Co2Y13 (space group C2/m)
functional: DFT (r2SCAN)
incompressibility: 41 GPa

hexagonal MnAs
functional: DFT (r2SCAN)
net spin moment: 1.83 Bohr magnetons per atom
experiment: saturation moment per atom 1.7 μB (NiAs type, extrapolated to 0 K, magnetization)

VYO3 (space group Pnma), double counting: following, kelvin: 600
functional: r2SCAN+DMFT at 600 K
proportion of states on the magnetic ions at the poorer edge of the DMFT band gap, defined as 0 if the gap is absent or set by a broad band: 84 %

Pd6Ag5Sn (space group P2/m), (121) surface
functional: RPBE
specific surface energy: 0.81 J/m²

CeCoGa (space group C2/m), (31-1) surface, no spin
functional: DFT (r2SCAN)
specific surface energy: 1.17 J/m²

V2TaC2 (space group R-3m)
functional: DFT (LDA)
ΔHf: -0.57 eV per atom

Pt31MoS32 (space group Imm2)
functional: DFT (r2SCAN)
crystallographic density Dx: 9.91 g/cm3
E_hull (compound itself excluded from the hull): 37 meV atom⁻¹
cohesive energy of the solid: 4.84 eV per atom
Fermi-level density of states: 0.00 per eV per atom

Nb8Ta (space group I4/mmm)
functional: DFT (PBEsol)
incompressibility: 185 GPa

WN2 (space group Fd-3m)
functional: DFT (r2SCAN)
net spin moment: 0.00 Bohr magnetons per atom

1T-PtS2 (space group P-3m1)
functional: rev-vdW-DF2
net spin moment: 0.00 Bohr magnetons per atom

AlAuTi2 (space group I4/mmm), (112) surface
functional: DFT (r2SCAN)
vacuum work function: 4.39 eV

La2GeH2 (space group I4/mmm)
functional: DFT (r2SCAN)
crystallographic density Dx: 6.09 g/cm3
E_hull (compound itself excluded from the hull): 31 meV atom⁻¹
cohesive energy of the solid: 4.09 eV per atom
Fermi-level density of states: 0.30 per eV per atom

Ti3Ru4Si (space group R-3m), (11-20) surface
functional: DFT (r2SCAN)
specific surface energy: 2.78 J/m²

Ga2RhHf (space group Cmcm)
functional: DFT (r2SCAN)
volume: 16.2 Å³/atom

Cs2Sn2ICl5 (space group Amm2)
functional: G₀W₀@r2SCAN (with r2SCAN's spin-orbit coupling added)
calculated spin-orbit-corrected G0W0 minimum direct gap: 2.17 eV
calculated energy difference between the lowest direct and fundamental quasiparticle gaps (G₀W₀ including spin–orbit coupling): 0.00 eV

La3IrCl3 (space group I4132)
functional: r2SCAN+rVV10
volume: 29.8 Å³/atom